Calculated properties

Crystal; Space group; Method; Computed band gap [eV]
Sb2PAsS6; Cm; DFT (PBE); 1.17